Calculated properties

crystal & case & theory & remark & energy of the transition state less that on the clean surface, both relative to the gas [eV] \\
\hline
the reaction N2H4* → 2 NH2* on Ru(0001) precovered with 1.3 dmpd per nm² & 1.59 nm² cell, dmpd: 2,4-dimethylpentadienyl & rev-vdW-DF2 & this method missed its lab check on clean surfaces' barriers; the clean surface's cell may differ in width & 0.29 \\